Computed values

crystal  space group  case  functional  result
AgMgZn$_{2}$  I4/mmm  -  PBEsol  lowest zone-centre optic mode frequency (negative when imaginary) 117.3 1/cm; basal-plane ρ$_{e}$-ph at 300 K 5.755 μΩ-cm; phonon-limited electrical resistivity ρ$_{c}$ at 300 K 10.47 μΩ-cm; electron-phonon coupling strength λ 0.321; conduction-electron mean free path at 300 K 16.72 nm
Br$_{2}$F$_{4}$GeRb$_{2}$  I4/mmm  (100) in-plane biaxial strain of +2.25%  PBEsol  lowest zone-centre optic mode frequency (negative when imaginary) 39.00 1/cm; average high-frequency dielectric constant 2.322; long-wavelength refractive index n$_{∞}$ averaged over polarisation directions 1.524
Pb2Sn3HgTe6  Cm  -  SevenNet-l3i5 (machine-learned potential)  lowest zone-centre optic mode frequency (negative when imaginary) 21.12 1/cm
NbS2IBr  P-1  -  HSE06+D3(BJ)  lowest zone-centre optic mode frequency (negative when imaginary) 69.43 1/cm
Cl$_{6}$MgV  R-3  -  MACE-MPA-0 (machine-learned potential)  lowest zone-centre optic mode frequency (negative when imaginary) 82.71 1/cm
HfNa$_{2}$O$_{6}$Te  R-3  -  r2SCAN  lowest zone-centre optic mode frequency (negative when imaginary) 81.13 1/cm
Al$_{4}$CuRh$_{3}$  P4/mmm  -  HSE06  lowest zone-centre optic mode frequency (negative when imaginary) 93.59 1/cm
Cd$_{3}$In$_{3}$P$_{3}$SSe$_{2}$  Cm  under 0.5 GPa pressure  HSE06  lowest zone-centre optic mode frequency (negative when imaginary) 46.66 1/cm
beta-O$_{3}$W  Pbcn  -  r2SCAN  lowest zone-centre optic mode frequency (negative when imaginary) -32.64 1/cm
Cs2Ti2O5  C2/m  -  PBEsol  lowest zone-centre optic mode frequency (negative when imaginary) 46.59 1/cm; average high-frequency dielectric constant 3.901; long-wavelength refractive index n$_{∞}$ averaged over polarisation directions 1.975
Cd3SSeTe  P3m1, trigonal  -  Stillinger-Weber (force field)  lowest zone-centre optic mode frequency (negative when imaginary) 54.06 1/cm
HIOZr  R-3m  under 4 GPa pressure  rVV10  lowest zone-centre optic mode frequency (negative when imaginary) 60.63 1/cm